Calculated properties

formula & symmetry & functional & atomic volume [Å³/atom] \\
\hline
NiMoSi & F$\bar{4}$3m, cubic & PET-OMat-S (machine-learned potential) & 14.5 \\